C6FI2N3O6 [C2], at 1 GPa / r²SCAN+D3(BJ) (remark: doubtful) / average electron effective mass 4.21 m₀
K₂CaI₄ [C2/m], same cell size and shape as CaTl₂I₄ / r²SCAN (remark: doubtful) / average electron effective mass 0.76 m₀
Ag₂SbInTe₄ [C2] / r²SCAN (remark: doubtful) / average electron effective mass 0.31 m₀
HfBi₂CaO₆ [P-6m2] / mBEEF / average electron effective mass 0.71 m₀